crystal	symmetry	system	functional	result
Al₂Nb₅Sb	I4/mcm, no. 140	-	r²SCAN	NN Al–Al separation 2.54 Å; minimum niobium–aluminum bond distance d_min 2.67 Å; minimum niobium–antimony bond distance d_min 2.84 Å
CsLuNiO₃	Cmcm, no. 63	-	r²SCAN+U	E(VB) − E(VB−1) in the spin channel of the valence-band maximum 0.10 eV
O₅Pb₂Te	C2/c, no. 15	-	r²SCAN	minimum tellurium–oxygen bond distance d_min 1.90 Å; minimum lead–oxygen bond distance d_min 2.38 Å
Br₆ScU	C2/m, no. 12	-	HSE06	calculated bandgap 1.92 eV
Al₂La₂Mg	P4/mbm, no. 127	-	r²SCAN	imaginary part of the interband dielectric function at 3 eV 8.5; imaginary part of the interband dielectric function at 5 eV 7.6
In₂PtSc	Cmcm, no. 63	-	r²SCAN	Drude plasma energy ħΩ_p 3.80 eV; root-mean-square Fermi velocity 5.28 ×10⁵ m/s; resistivity–mean free path product (ρλ) 19.2 ×10⁻¹⁶ Ω m²; minimum plasma energy ħω_p 3.49 eV; plasma frequency along the direction where it is highest 4.31 eV; ρ0λ along the best axis 15.5 ×10⁻¹⁶ Ω m²
Ag₅Al₇Ba	Imm2, no. 44	-	r²SCAN	imaginary part of the interband dielectric function at 3 eV 15; imaginary part of the interband dielectric function at 5 eV 3.7
Rb₂S₆TaU	R3̄m, no. 166	-	HSE06	calculated direct gap Eg^dir 0.79 eV
Al₃RuSc₂	P6₃/mmc, no. 194	-	r²SCAN	Ru quadrupolar coupling magnitude 15.6 MHz; highest nuclear quadrupole resonance frequency of ruthenium 4.69 MHz; electric field gradient Vzz at Al -2.09 ×10²¹ V/m²; asymmetry parameter of the electric field gradient at Al 0.57; Al quadrupolar coupling magnitude 7.39 MHz; highest nuclear quadrupole resonance frequency of aluminum 2.10 MHz
Au₂Cs₂K₂O	C2/m, no. 12	-	HSE06	calculated bandgap 1.76 eV
Al₂Sn₂Sr₃	Immm, no. 71	Mössbauer hyperfine parameters of 119Sn	r²SCAN	chemical isomer shift of tin relative to SnO₂ or CaSnO₃ 1.82 mm/s; ΔEQ(Sn) 0.43 mm/s; electric field gradient Vzz at Sn -4.99 ×10²¹ V/m²; asymmetry parameter of the electric field gradient at Sn 0.47
Cu₂Pt₃Ti	Cmmm, no. 65	-	r²SCAN	abs. cross section per particle volume (small sphere in water, 400–700 nm) 9.1 μm²/μm³; abs. cross section per particle volume (small sphere in water, 700–1350 nm) 3.5 μm²/μm³
YAgZnF6	P-31c	-	r²SCAN with spin–orbit coupling	VB spin splitting 0.00 meV; linear spin-splitting coefficient for holes 0.00 eV Å; conduction-band spin splitting 0.00 meV; spin-splitting strength α in the conduction band 0.00 eV Å
Co₂NiPt	Pmm2, no. 25	-	r²SCAN	magnetic moment on the nickel atom 0.85 μB; magnetic moment on the platinum atom 0.36 μB
CuZn2(PO4)2	P-1	-	r²SCAN shifted to the HSE06 gap	refractive index at 589 nm at 19° to the c axis 1.67; refractive index at 589 nm in a direction 24° from the b axis 1.76; n(589 nm) at 38° from the a axis 1.80
CoO₆Pb₂Po	P1̄, no. 2	-	r²SCAN+U	me* (6° from [011]) 0.91 m_0; me* (13° from [110]) 1.5 m_0; me* (12° from [101]) 2.8 m_0
Ca2Mg3Zn4	C2/m	-	r²SCAN	3d orbital population per Zn atom (occupied states) 10; barycentre of the filled part of the Zn 3d band referenced to the Fermi energy -7.51 eV
Ba₂Ge₄Pd₃Rh	P4̄m2, no. 115	-	r²SCAN	CIE L* 79; CIE 1976 a* coordinate -2; CIELAB yellow-blue coordinate b* 13; chroma (C*ab) 14
Ba2CaCuMn2F14	C2/c	-	r²SCAN+U	minimum manganese–fluorine bond distance d_min 1.83 Å; minimum copper–fluorine bond distance d_min 1.90 Å; minimum calcium–fluorine bond distance d_min 2.27 Å; minimum barium–fluorine bond distance d_min 2.68 Å
BiCu₅S₄	Pmmn, no. 59	-	r²SCAN shifted to the HSE06 gap with spin–orbit coupling	real part of the refractive index for E ∥ a at 589 nm 3.38; refractive index along the b axis at 589 nm 2.77; refractive index nc at 589 nm 3.41
B₆CaCo₂	Immm, no. 71	-	r²SCAN	ρλ product along the least favorable axis 53.5 ×10⁻¹⁶ Ω m²
O₆P₂Pd	C2/c, no. 15	-	r²SCAN	mean Bader charge on palladium atoms 1.09 e; mean Bader charge on phosphorus atoms 3.88 e; mean Bader charge on oxygen atoms -1.47 e
Bi₂CaO₆Ti	R3, no. 146	-	r²SCAN	density of states effective mass for electrons 5.3 m_0; conduction band effective density of states Nc at room temperature 3.1e+20 cm^-3; energy separation to the next conduction band 0.10 eV; effective mass of a hole (m*h) 6.6 m_0; hole density-of-states effective mass 15 m_0; effective density of states in the valence band at room temperature 1.5e+21 cm^-3
GaInO₅Zn₂	P6₃/mmc, no. 194	-	r²SCAN	G 56.8 GPa; E 154 GPa; Poisson's ratio 0.35; volumetric mass density 6.22 g/cc; B 173 GPa; universal elastic anisotropy index 0.09